Calculated properties

Zr3O5(O2) (P21/m); r2SCAN+rVV10; V/N: 11.4 Å³ per atom
Ti4CrMnAl2 intermetallic (#115); r2SCAN; V/N: 15.9 Å³ per atom
BSe (boron monoselenide) (#166); r2SCAN+rVV10; V/N: 16.2 Å³ per atom
magnesium zirconium oxide Mg3ZrO5 (#7); r2SCAN; V/N: 10.5 Å³ per atom
lanthanum nickel selenide La2Ni2Se5 (#62); r2SCAN+rVV10; V/N: 21.9 Å³ per atom
2H-stannic sulfide; r2SCAN+rVV10; V/N: 23.1 Å³ per atom
Mn2HTeBr (#107); r2SCAN+rVV10; V/N: 21.5 Å³ per atom
ZnGa2As2 (R-3m); r2SCAN+rVV10; V/N: 24.4 Å³ per atom